DFT results

Q: What does HSE06 give for interstitial O in non-crystalline In-Zn oxide of metal ratio In:Zn = 5:1 (at a site where it rests at charge 0 as a peroxide ion, with O bonded to In at 2.31 Å, In at 2.36 Å, In at 2.42 Å, and O bonded to Zn at 2.06 Å, In at 2.20 Å, In at 2.39 Å, Fermi level at the conduction band minimum, against ½O2) (remark: a learned potential made the glass; not checked against measurements, and a related check on crystals missed; a single hole may be bound too weakly; one site in one model; a lower form of another sort isn't counted)?
A: The E^f (q = -1) is 0.79 eV.

Task: estimate the DD-PBE0 result for an interstitial N2 molecule in amorphous In2O3 (mean over sites beside voids, Fermi level at the conduction band minimum, against N2 gas) (remark: a learned potential made the glass; not checked against measurements; without dispersion).
Answer: E^f (q = 0) 1.45 eV